Compound, Space group, Method, Remark, Result
tristrontium aluminate, P21/c, r2SCAN+rVV10, -, volumetric mass density 3.79 g/cc; formation energy ΔEcp relative to the most competing phases 104 meV/atom; cohesive energy of the solid 5.92 eV per atom
LiZr4Te8, C2/m, r²SCAN, -, incompressibility 25 GPa
perovskite strontium ferrate(IV), -, BEEF-vdW, -, volume 11.6 Å³/atom
La5Pd2Sb, I4/mcm, r²SCAN, the magnetic order is undecided, largest site-resolved magnetic moment 0.08 μ_B; net magnetization 0.04 T; absolute DOS spin polarization at EF 1 %; ferromagnetic stabilization energy relative to the lowest competing magnetic order 4 meV per magnetic atom